First-principles data

crystal  case  method  remark  binding energy of occupied level 9 (counted from the highest, with levels of like energy grouped) [eV]  binding energy of occupied level 10 (counted from the highest, with levels of like energy grouped) [eV]  binding energy of occupied level 11 (counted from the highest, with levels of like energy grouped) [eV]
gaseous SiHClI2  name: chlorodiiodosilane  G0W0@ωB97X-D3(BJ)//ωB97X-D3(BJ)  not checked against measurements  21.4  22.2  25.9